Computed values

Calculations on orthorhombic Ag2ClF2 [Fddd] with r2SCAN+D3(BJ)-ATM yield an average volume per atom of 16.6 Å³/atom.